Calculated properties

At the harmonic transition-state theory on rev-vdW-DF2 level, the reaction Mo(NH2)(Cp)* → Mo(Cp)* + NH2* on Mo/N-terminated β-Mo2N(001) (remark: this method missed its lab check on barriers) shows a log10 of the forward rate constant in s⁻¹ (200 °C) of 2.7, a log10 of the forward rate constant in s⁻¹ (300 °C) of 4.5, a log10 of the forward rate constant in s⁻¹ (400 °C) of 5.8 and a log10 of the backward rate constant in s⁻¹ (300 °C, per site at unit coverages) of 8.6.

At the ωB97M-V//ωB97X-D3(BJ) level, the gas-phase dissociation SnMe3(OSiMe3)⁻ → SnMe3 + OSiMe3⁻ (remark: not checked against measurements; the ion is at best metastable) shows a dissociation energy at 0 K of 1.24 eV.

At the r2SCAN+rVV10 level, the reaction InCl3* + NMe3(g) → InCl3(NMe3)* at a top In atom (originally bonded to 5 O) on bare bixbyite In2O3(111) (1.78 nm² cell) (remark: not checked against measurements; a state may be metastable; the last uptake includes an O atom's return to its site) shows a reaction energy of the ligand's uptake of -0.89 eV.

According to harmonic transition-state theory on rev-vdW-DF2, the decomposition of surface-bound HCO to surface-bound CO and hydrogen adatom on Co(0001) (remark: this method missed its lab check on barriers; the saddle is mainly another motion than the bond's breaking) has a log10 of the forward rate constant in s⁻¹ (200 °C) of 11.8, a log10 of the forward rate constant in s⁻¹ (300 °C) of 12.1, a log10 of the forward rate constant in s⁻¹ (400 °C) of 12.3 and a log10 of the backward rate constant in s⁻¹ (300 °C, per site at unit coverages) of 1.0.

At the r2SCAN+rVV10 level, polar Pca2₁ Hf$_{0.5}$Zr$_{0.5}$O$_{2}$ containing La on 6.25% of cation sites together with compensating O-site vacancies on 1.56% of O sites (clamped to the polar phase's (001) plane at -1% biaxial strain, in its own lowest orientation, one quasi-random Hf15Zr15La2O63 cell) shows a volume per cation site of 33.71 Å³ and a mean in-plane stress (positive if tensile) of -4.4 GPa.

According to r2SCAN meta-GGA, an O atom (bonded to 3 Ga; 2.32 Å from the defect) at interstitial H (charge +1; as a hydroxyl; nearest metals Ga at 2.3 Å, Ga at 2.4 Å, Ga at 2.5 Å, Ga at 2.7 Å and Ga at 3.1 Å) in Ga$_{2}$O$_{3}$ (amorphous) (remark: not checked against measurements; a learned potential made the glass; without the cell's charged background, about 0.2 eV higher per unit of positive charge; with the core hole its sign may differ) has an initial-state O 1s binding-energy shift (relative to its element's mean in the defect-free film) of 0.43 eV and an initial-state O 1s binding-energy shift (relative to the same atom without the defect) of -0.11 eV.

According to r2SCAN meta-GGA, wurtzite Al0.75Sc0.25N with Y on 12.5% of the cation sites (stress-free, one quasi-random Al30Sc12Y6N48 cell) has a longitudinal sound speed along c at open circuit of 8.34 km/s.

At the r2SCAN+rVV10 with PBEsol's Born charges and ε∞ level, an anatase TiO$_{2}$ supercell of 12 formula units with 2 Ti replaced by B and 1 O vacancy (lowest arrangement found, stress-free, space group P1, the ideal anatase cell's axes a ≤ b, single domain at 0 K and fixed strain) (remark: this method missed its lab check) shows a permittivity between fields of ±1 MV/cm (along b) of 34.6, a polarization induced by 1 MV/cm (along b) of 2.98 μC/cm² and an energy density stored at 1 MV/cm (along b) of 1.48 J/cm³.